Computed values

| compound | case | method | remark | ground-state partial charge on Cu from Bader analysis [e] | Bader charge on Cu in the core-hole state, including the charge of the hole [e] |
|---|---|---|---|---|---|
| clean Cu(111) | surface Cu atom (bonded to 9 Cu, and to Ge of the adsorbate; level with the adsorbate-free surface's top heavy atom) beside reacted Ge(OMe)4 (split into C3H9GeO3 (on Cu) and CH3O (on Cu)), adsorbed at an areal density of 1.14/nm² | r²SCAN on r²SCAN+rVV10 geometries | other products may be lower | -0.09 | 0.43 |